Calculated properties

PBEsol run on Pb3CdSe4 (lead cadmium selenide) [R-3m] finished: Debye temperature from elastic constants = 190.7 K
GFN1-xTB (tight binding) run on WC-type ZrSe finished: Debye temperature from elastic constants = 245.3 K
r2SCAN run on Zr2Ti2Zn [Cmmm], on the lattice of Zr2Ti2Ag finished: Debye temperature from elastic constants = 308.5 K
r2SCAN run on Zr3CuP [Cmcm] finished: Debye temperature from elastic constants = 334.6 K
PBEsol+D3 run on Sr2GeO2S2 [C2/m] finished: Debye temperature from elastic constants = 372.2 K
PBEsol run on FeSi2 [Cmce] finished: Debye temperature from elastic constants = 743.0 K [experiment: Debye temperature 640 K (β)]
PBEsol run on ZrCdAl2 intermetallic [P4/mmm] finished: Debye temperature from elastic constants = 429.9 K
r2SCAN run on YMgNO [Pca21], fixed MgLaNO cell finished: Debye temperature from elastic constants = 406.9 K